Q: What does DFT (PBEsol) give for PtSiS in No. 29?
A: The relative permittivity εr (electronic contribution, averaged over directions) is 15.07 and the directionally averaged long-wavelength refractive index is 3.882.

Task: estimate the HSEsol result for YScCu2Ga2 in P-3m1 (at 9 GPa).
Answer: lowest optical-branch frequency at the BZ center (negative for an imaginary mode) 102.8 cm⁻¹